Compound; Case; Functional; Remark; Ru 3d5/2 binding energy (referenced to the Fermi level, calibrated to one measured line) [eV]; Ru 3d5/2 chemical shift referenced to the substrate's own Ru 3d5/2 line [eV]
Ru(0001) slab with an ordered (2×2) overlayer of O adatoms in threefold hcp positions (¼ monolayer); "surface Ru atom (bonded to 9 Ru, and to Si of the adsorbate; 1.2 Å below the adsorbate-free surface's top heavy atom) beside intact adsorbed SiF2, coverage 0.99 per nm²"; RPBE ΔSCF on r2SCAN+rVV10 geometries; "its lab check passed, but had no case like this; a bond of the surface opens"; 279.72; -0.27